DFT results

At the HSE06 + Boltzmann transport with a constant mean free path level, CrB-type YSi (Cmcm) (r2SCAN structure, axes c < a < b) (remark: the same calculation in r2SCAN missed its lab check; so anisotropic that a polycrystal's value can lie far from the mean) shows a weak-field ordinary Hall coefficient at 295 K with the magnetic field along the a axis of 0.226 ×10⁻¹⁰ m³/C, an ordinary low-field Hall coefficient RH for B ∥ b at 295 K (negative for electrons) of 2.23 ×10⁻¹⁰ m³/C, a low-field ordinary Hall coefficient RH at 295 K for B ∥ c of 0.620 ×10⁻¹⁰ m³/C and a directionally averaged low-field Hall coefficient R0 at T = 295 K of 1.02 ×10⁻¹⁰ m³/C.
At the LAK on r2SCAN geometries level, an O atom (bonded to 1 Ga and 2 Zn; 2.72 Å from the defect) at interstitial H (charge -1; as H on metal; nearest metals Zn at 1.8 Å, Ga at 1.8 Å, In at 2.1 Å, In at 2.7 Å and Zn at 3.1 Å) in non-crystalline InGaZnO4 (remark: such values missed their lab check; a learned potential made the glass; usually not the lowest form at this charge; the sign means little, as η is near 1) shows a ¹⁷O quadrupole coupling C_Q (eQV_zz/h) of 4.03 MHz.
At the r2SCAN with HSE06 band edges level, an Au interstitial defect (Au_{i}) in monoclinic ZrO2 (P21/c) (each chemical potential set to the energy per atom of the pure element) (remark: a lower state may be missing; not checked against measurements) shows a formation energy (EF = Eg/2) of 5.16 eV and an equilibrium charge state for a mid-gap Fermi level of 1 e.
According to ωB97X-D3(BJ), gaseous RuCp(CO)⁺ (singlet, cation of: carbonyl(cyclopentadienyl)ruthenium) has a shortest Ru–C bond length (central atom to ligand) of 1.973 Å, a maximum Ru–C distance (central atom to ligand) of 2.190 Å and a C–Ru–Cg angle (Cg = Cp ring centroid) of 125 deg.